DFT results

1. AuPdLi in Imma, 1:1 superlattice: r2SCAN mean interatomic distance between gold and its 6 nearest neighbouring atoms 2.680 Å